Calculations on a t-ZrO2 (110) slab in vacuum (P42/nmc, 6 cation layers) (indexed on a 3.6 × 3.6 × 5.2 Å cell, at -3% biaxial strain, bare) with r²SCAN+rVV10 (remark: not checked against measurements; it may have no barrier to the lower form; only metastable) yield an effective CN in cation plane 1, numbered from the surface inward and averaged over both faces of 4.9, an effective CN in cation plane 2, numbered from the surface inward and averaged over both faces of 6.6 and an effective CN in cation plane 3, numbered from the surface inward and averaged over both faces of 7.1.